Within DFT (PBEsol), CsLiF2 (P4/mmm) is found to have a density ρ of 3.531 g/cc, an average distance from each atom to its closest neighbor of 2.732 Å, an avg. distance from Li to its 6 NNs of 2.755 Å and an avg. distance from Cs to its 6 NNs of 2.755 Å.
Within r2SCAN meta-GGA, AlHfCN (R3m) is found to have a density ρ of 8.948 g/cc, an average distance from each atom to its closest neighbor of 2.177 Å, a lattice parameter along the a axis of 3.152 Å, a unit cell dimension c of 14.98 Å and an average nearest-neighbor distance at the 6-coordinate Hf site of 2.243 Å.
monoclinic ordered CdTe$_{0.5}$Se$_{0.5}$ (#8) was studied in DFT (PBEsol), where its density ρ equals 5.750 g/cc, its average distance from each atom to its closest neighbor equals 2.688 Å, its lattice parameter along the a axis equals 16.46 Å, its lattice parameter b equals 4.456 Å, its unit cell dimension c equals 7.684 Å and its β (conventional cell) equals 117.8 °.
Within DFT (PBEsol), orthorhombic TiPt$_{2}$ (#65) is found to have a density ρ of 16.28 g/cc, an average distance from each atom to its closest neighbor of 2.717 Å, a lattice parameter along the a axis of 3.910 Å, a lattice parameter b of 11.83 Å, a unit cell dimension c of 3.863 Å and an average nearest-neighbor distance at the 12-coordinate Pt site of 2.760 Å.
Within r2SCAN meta-GGA, galena (lead sulfide) (#225) (+1% biaxial strain in the (001) plane) is found to have a density ρ of 7.323 g/cc, an average distance from each atom to its closest neighbor of 2.980 Å, a minimum first-shell coordination distance d$_{min}$ of Pb of 2.980 Å, a d$_{max}$ from Pb to its first coordination shell of 3.017 Å and a strain along the (001) plane normal of -0.251 %. Measurements on unstrained PbS (cubic, Fm-3m) find a density of 7.5 g/cm³.
rhombohedral ordered Zr$_{0.5}$Ti$_{0.5}$Ge (#166) was studied in DFT (PBEsol), where its density ρ equals 6.454 g/cc, its average distance from each atom to its closest neighbor equals 2.607 Å, its lattice parameter along the a axis equals 3.777 Å, its unit cell dimension c equals 17.76 Å and its average nearest-neighbor distance at the 6-coordinate Ti site equals 2.576 Å.
hexagonal nickel(II) telluride was studied in DFT (PBEsol), where its density ρ equals 8.743 g/cc, its average distance from each atom to its closest neighbor equals 2.611 Å, its lattice parameter along the a axis equals 3.973 Å, its unit cell dimension c equals 5.177 Å and its average nearest-neighbor distance at the 6-coordinate Te site equals 2.634 Å. In experiments on NiTe (P63/mmc), the density is 8.5 g/cm³ (NiAs type, X-ray density, X-ray powder diffraction) and a = 3.965, c = 5.365 Å (hexagonal).
BeZnTe2 (P-4m2) was studied in DFT (PBEsol), where its density ρ equals 5.486 g/cc, its average distance from each atom to its closest neighbor equals 2.496 Å, its avg. distance from Zn to its 4 NNs equals 2.605 Å and its avg. distance from Be to its 4 NNs equals 2.460 Å.
Within DFT (PBEsol), cubic ordered AuAl$_{1.5}$Ga$_{0.5}$ (#224) is found to have a density ρ of 8.328 g/cc, an average distance from each atom to its closest neighbor of 2.603 Å, a lattice parameter along the a axis of 6.011 Å, an avg. distance from Ga to its 4 NNs of 2.603 Å and an avg. distance from Al to its 4 NNs of 2.603 Å.
Within r2SCAN meta-GGA, cubic CaP$_{6}$ (#221) is found to have a density ρ of 1.956 g/cc, an average distance from each atom to its closest neighbor of 2.317 Å, a lattice parameter along the a axis of 5.767 Å and an average nearest-neighbor distance at the 5-coordinate P site of 2.530 Å.
Ca2ZnP2 (I4/mmm) was studied in r2SCAN meta-GGA, where its density ρ equals 2.654 g/cc, its average distance from each atom to its closest neighbor equals 2.467 Å, its lattice parameter along the a axis equals 4.161 Å, its unit cell dimension c equals 15.00 Å and its average distance from the P site to the atoms in its nearest-neighbour shell equals 2.185 Å.
tetragonal ScAu$_{4}$ (#87) was studied in DFT (PBEsol), where its density ρ equals 16.07 g/cc, its average distance from each atom to its closest neighbor equals 2.868 Å, its lattice parameter along the a axis equals 6.529 Å, its unit cell dimension c equals 4.037 Å and its average nearest-neighbor distance at the 12-coordinate Au site equals 2.900 Å.